DFT results

Crystal, Space group, Case, Theory, Theoretical bandgap [eV], lab value
GeC5Si2, Cm, -1% uniaxial strain along [100], HSE06@PBE, 2.04, -
zinc-blende aluminum nitride, -, "+2% biaxial strain in the (111) plane, other dimensions held", vdW-DF-C09, 3.11, "unstrained AlN (zincblende, F-43m): band gap = 5.4 eV (indirect)"
trigonal In5GaN6 (indium gallium nitride), #156, -, AM05, 0.00, -
InGa3PSb3, R3m, -, WC, 0.00, -
tetragonal BaCuGaP2 (barium copper gallium phosphide), #119, +1% uniaxial strain along [100], PBE, 0.00, -
tetragonal barium titanate, #99, "-3.6% biaxial strain in the (001) plane, other dimensions held", HSE03, 3.11, unstrained BaTiO3 (P4mm): band gap = 3.23 eV
monoclinic PdNi3Ge4 (palladium nickel germanide), #6, "-2.25% uniaxial strain along [001], other dimensions held", PBE, 0.00, -
trigonal ordered TiSe0.25Te1.75, #156, -, PBE, 0.00, -